Formula & Symmetry & Case & Method & Workfunction [eV] \\
\hline
Ru$_2$RhCo$_2$ (11$\bar{2}$0) & #160 & 5.2 Å film & GGA-PBEsol & 4.64 \\